Computed values

We ran r²SCAN on CuNiF4 (I41md) and found that its volume is 11 Å³ per atom. When Ba3Zr4O11 (Cmmm) is calculated with HSE, the calculated band gap is 4.5 eV. We ran mBJ on SrCaPb (F-43m) and found that its calculated excess of the least direct gap over the band gap in mBJ is 0.00 eV. We ran r2SCAN+rVV10 on Sr2MnRuO6 (I4/m) (remark: the magnetic order is undecided) and found that its net magnetic moment is 0.0 μB per atom.